Calculated properties

We ran r2SCAN+rVV10 on Fe₂SrOS₂ [No. 59] and found that its electron DOS mass is 6.80 m₀, its hole density-of-states effective mass is 10.09 m₀, its minimum energy separation to the next conduction band for states near the CBM is 0.00 eV, its m*e along the lightest axis is 4.07 m₀, its heaviest principal electron mass is 14.8 m₀ and its energy separation between the CBM and the opposite-spin conduction band edge is 0.00 eV. When substitutional lead on the bismuth site (Pb(Bi)) in Bi₃Sb₂Br₁₅ [No. 36] is calculated with r2SCAN+rVV10, against HSE06's band edges, the depth of the impurity acceptor level above the top of the valence band is 0.78 eV and the deepest defect energy level (above the VBM or below the CBM, whichever is closer) is 0.78 eV. When Hf₄Mg₂N [No. 164] is calculated with DFT (r2SCAN), the ΔEf is -0.54 eV/atom. We ran DFT (r2SCAN) on a WTa₄Ge₃(110) slab [No. 140] and found that its electron work function is 4.67 eV. We ran DFT (r2SCAN) on Cs2BaZn4Ga4Sb8O32 [P2] and found that its V/N is 12.8 Å^3/atom. We ran r2SCAN+rVV10 on an In₂CdSiP₄(103) slab [No. 121] and found that its specific surface energy is 1.00 J m⁻². We ran the study of doping limits (r2SCAN, against HSE06's band edges) on SnBe₂SiAs₄ [No. 7] and found that its p-type pinning level E_pin − E_VBM is -0.57 eV and its n-type doping limit (E_CBM − EF) is -0.01 eV. When IrRu [No. 187] is calculated with DFT (r2SCAN), the elastic shear modulus is 176 GPa and the modulus of elasticity is 455 GPa. When Pd₅Ni [No. 123] is calculated with DFT (r2SCAN), the largest atomic magnetic moment is 1.12 μ_B, the μ_0M_s is 0.37 T, the unsigned degree of spin polarisation at EF is 66 % and the energy of the lowest non-ferromagnetic order relative to the ferromagnetic state is 12 meV per magnetic atom. When ThSc₂N₃ [No. 164] is calculated with DFT (r2SCAN), the ΔEf is -1.88 eV/atom. When Ca2Zr3Ge4 [P41212] is calculated with DFT (PBEsol), the ΔEf is -0.78 eV/atom. We ran r2SCAN+rVV10 on InLaTe [No. 129] (no spin) and found that its density ρ is 6.80 g cm⁻³, its E_coh is 4.36 eV/atom and its DOS at the Fermi level is 0.536 per eV per atom. When UCr₇Zn₂₄N₃₂ [No. 8] is calculated with DFT (r2SCAN), the density ρ is 5.91 g cm⁻³, the formation energy with respect to competing phases is 33 meV/atom and the E_coh is 3.69 eV/atom. We ran G₀W₀@r2SCAN (with r2SCAN's spin-orbit coupling added) on Ga₁₀Zn₅Se₁₂S₈ [No. 121] and found that its calculated G0W0+SOC direct band gap is 2.65 eV and its calculated difference between the direct and fundamental band gaps (G0W0+SOC) is 0.00 eV. When HfV2N3 [Immm] (no spin) is calculated with DFT (r2SCAN), the calculated bandgap energy is 0.00 eV. We ran r2SCAN+rVV10 on VRu₂Ge [No. 225] and found that its V/N is 13.3 Å^3/atom.